Within PET-OMat-S+D3(BJ) (machine-learned potential), ordered Cd0.5Zn0.5Se (space group P3m1) (ε_biax = -3.6% in the (0001) plane) is found to have an E_strained − E_unstrained of 20.79 meV per atom and a mean biaxial stress (tension positive) of -3.706 GPa.

Within SevenNet-0 (machine-learned potential), MnFe6Ge (space group P-6m2) (uniaxial [11-20] strain of +3.6%, laterally clamped) is found to have an E_strained − E_unstrained of -9.830 meV per atom and a tension-positive uniaxial stress of 4.080 GPa.

NaAuC2 (space group P4/mmm) (ε_biax = -1% in the (001) plane) was studied in DFT (PBEsol), where its E_strained − E_unstrained equals 0.738 meV per atom and its mean biaxial stress (tension positive) equals -0.575 GPa.

Within PET-OMat-S (machine-learned potential), TiSiO4 (space group Pmmm) (-1% biaxial strain in the (001) plane) is found to have an E_strained − E_unstrained of 3.969 meV per atom and a mean biaxial stress (tension positive) of -6.857 GPa.

Within DFT (PBEsol), Y6ScInN8 (space group P2/m) (ε_biax = -0.5% in the (100) plane) is found to have an E_strained − E_unstrained of 0.843 meV per atom and a mean biaxial stress (tension positive) of -1.860 GPa.

Within MACE-MPA-0+D3(BJ) (machine-learned potential), Lu2S3 (space group R-3m) (+1% biaxial strain in the (0001) plane) is found to have an E_strained − E_unstrained of 1.675 meV per atom and a mean biaxial stress (tension positive) of 1.084 GPa.

ScMn2Al5 (space group I4/mmm) (ε_biax = +1.6% in the (001) plane) was studied in PET-OMat-S (machine-learned potential), where its E_strained − E_unstrained equals 4.904 meV per atom and its mean biaxial stress (tension positive) equals 3.007 GPa.

Sc2Se2Te (space group Immm) (-0.5% biaxial strain in the (001) plane) was studied in DFT-LDA, where its E_strained − E_unstrained equals 0.571 meV per atom and its mean biaxial stress (tension positive) equals -0.680 GPa.

Within PET-MAD-S 1.6 (machine-learned potential), Zr3W3C5 (space group Cm) (ε_biax = -1% in the (001) plane) is found to have an E_strained − E_unstrained of 3.012 meV per atom and a mean biaxial stress (tension positive) of -3.890 GPa.

Within r2SCAN+D3(BJ), BTe3O3F15 (space group P63/m) ((0001)-plane biaxial strain: +3%, cell clamped out of plane) is found to have an E_strained − E_unstrained of 2.951 meV per atom and a mean biaxial stress (tension positive) of 0.960 GPa.

Within DFT (PBEsol), NaLiGeTeO6 (space group R3) (ε_biax = -2% in the (0001) plane) is found to have an E_strained − E_unstrained of 10.20 meV per atom and a mean biaxial stress (tension positive) of -6.793 GPa.

Within PET-OMat-S (machine-learned potential), Ni2AgCu5 (space group Pmm2) (-3% uniaxial strain along [100]) is found to have an E_strained − E_unstrained of 4.672 meV per atom and a tension-positive uniaxial stress of -4.394 GPa.

chalcopyrite AgAlS2 (space group I-42d) ((100)-plane biaxial strain: +2%, cell clamped out of plane) was studied in PBEsol+D3, where its E_strained − E_unstrained equals 8.167 meV per atom and its mean biaxial stress (tension positive) equals 2.998 GPa.

Ag6AsPO8 (space group R3) ((10-10)-plane biaxial strain: -4.5%, cell clamped out of plane) was studied in HSE06 hybrid DFT (remark: doubtful), where its E_strained − E_unstrained equals 34.72 meV per atom and its mean biaxial stress (tension positive) equals -8.858 GPa.

Cs2SnGeI6 (space group R3m) (-1% uniaxial strain along [11-20]) was studied in PET-MAD-S 1.6 (machine-learned potential) (remark: doubtful: the cells may differ in a second way, such as a distortion that only some of them made, so their differences needn't come from the stated change), where its E_strained − E_unstrained equals -3.100 meV per atom and its tension-positive uniaxial stress equals -0.110 GPa.

Within MACE-MPA-0 (machine-learned potential), Y6WO12 (space group R-3) (+2% [0001] uniaxial strain) is found to have an E_strained − E_unstrained of 3.229 meV per atom and a tension-positive uniaxial stress of 3.598 GPa.

InCuAl2O4 (space group P-6m2) (-2.25% [11-20] uniaxial strain) was studied in r2SCAN meta-GGA, where its E_strained − E_unstrained equals 5.620 meV per atom and its tension-positive uniaxial stress equals -7.354 GPa.

ordered Ga0.6Al0.4As (space group I-4m2) (uniaxial [100] strain of +3%, laterally clamped) was studied in PET-MAD-S 1.6 (machine-learned potential), where its E_strained − E_unstrained equals 7.642 meV per atom and its tension-positive uniaxial stress equals 3.541 GPa.

CsUTiTe5 (space group Pmma) (ε_biax = +0.8% in the (001) plane) was studied in r2SCAN meta-GGA (remark: doubtful), where its E_strained − E_unstrained equals 0.674 meV per atom.

Within MACE-MPA-0 (machine-learned potential), Ga2Se2Te (space group I41md) (ε_biax = +1.5% in the (001) plane) is found to have an E_strained − E_unstrained of 2.210 meV per atom and a mean biaxial stress (tension positive) of 0.769 GPa.

BiZnPTe (space group R-3m) ((0001)-plane biaxial strain: +1%, cell clamped out of plane) was studied in PET-OMat-S+D3(BJ) (machine-learned potential), where its E_strained − E_unstrained equals 1.606 meV per atom and its mean biaxial stress (tension positive) equals 1.018 GPa.

Mg2In4AlZnSn4 (space group I222) (ε_biax = -0.5% in the (010) plane) was studied in r2SCAN meta-GGA, where its E_strained − E_unstrained equals 0.356 meV per atom and its mean biaxial stress (tension positive) equals -0.493 GPa.

Within DFT (PBEsol), Ti2Ga (space group Cmcm) (shear strain of +3% between the [001] and [100] directions) is found to have an E_strained − E_unstrained of 3.760 meV per atom and a shear stress of 2.475 GPa.

Within MACE-MPA-0 (machine-learned potential), TiMoMn4 (space group F-43m) (ε_biax = -0.8% in the (001) plane) is found to have an E_strained − E_unstrained of 1.200 meV per atom and a mean biaxial stress (tension positive) of -1.926 GPa.